Computed values

monoclinic Sb<sub>2</sub>SeTe<sub>2</sub>(010) surface (Cm) (4.2 Å thick film) was studied in MACE-MPA-0+D3(BJ) (machine-learned potential), where its surface energy equals 0.40 J/m².
rhombohedral KRbCl<sub>2</sub>(11-20) surface (R-3m) (9.0 Å thick film) was studied in GGA-PBE (remark: doubtful: it includes the strain energy of another functional's geometry), where its surface energy equals 0.31 J/m².
Within GGA-PBE, Fe2P-type Pt<sub>2</sub>Ge(10-10) surface (17.6 Å thick film) (remark: doubtful: it includes the strain energy of another functional's geometry) is found to have a surface energy of 1.25 J/m².
tetragonal Ni<sub>2</sub>CaSi<sub>2</sub>(100) surface (I4/mmm) (5.9 Å thick film) was studied in GGA-PBEsol, where its surface energy equals 1.56 J/m².
Within GGA-PBE, anti-ThCr2Si2-type BiLa<sub>2</sub>O<sub>2</sub>(101) surface (3.9 Å thick film) is found to have a surface energy of 0.78 J/m².
Within LDA, orthorhombic MoW(001) surface (Imma) (9.0 Å thick film) (remark: doubtful: it includes the strain energy of another functional's geometry) is found to have a surface energy of 3.45 J/m².
Within PBE+D3(BJ), the (11-20) surface of CdZnO2 (R3m) (6.9 Å film) (remark: doubtful: it includes the strain energy of another functional's geometry) is found to have a surface energy of 0.87 J/m².
Within GGA-PBEsol, cubic InN(110) surface (14.1 Å thick film) is found to have a surface energy of 1.45 J/m².
rock-salt ZrN(001) surface (Fm-3m) (4.6 Å thick film) was studied in LDA (remark: doubtful: it includes the strain energy of another functional's geometry), where its surface energy equals 1.84 J/m².
orthorhombic CoWHf(110) surface (Fmmm) (8.5 Å thick film) was studied in MACE-MPA-0 (machine-learned potential), where its surface energy equals 2.25 J/m².
tetragonal FeNi(110) surface (P4/nmm) (5.3 Å thick film) was studied in GGA-PBE, where its surface energy equals 2.32 J/m².
tetragonal Hg<sub>3</sub>SeTe<sub>2</sub>(100) surface (I-4m2) (6.8 Å thick film) was studied in GGA-PBE (remark: doubtful: it includes the strain energy of another functional's geometry), where its surface energy equals 0.13 J/m².
alpha-cristobalite SiO<sub>2</sub>(100) surface (10.1 Å thick film) was studied in r²SCAN, where its surface energy equals 2.22 J/m². Measurements on SiO2 (phase not stated) find a mean surface energy of 0.287 J/m² (surface free energy in vacuo).
The (010) surface of Be3ZnSTeSe2 (Cm) (7.6 Å film) was studied in GGA-PBEsol (remark: doubtful: it includes the strain energy of another functional's geometry), where its surface energy equals 0.60 J/m².
Within SevenNet-0 (machine-learned potential), the (11-20) surface of PtCoO2 (R-3m) (5.6 Å film) is found to have a surface energy of 0.59 J/m².
The (11-20) surface of LiYGa4 (P-6m2) (8.7 Å film) was studied in GGA-PBE, where its surface energy equals 1.04 J/m².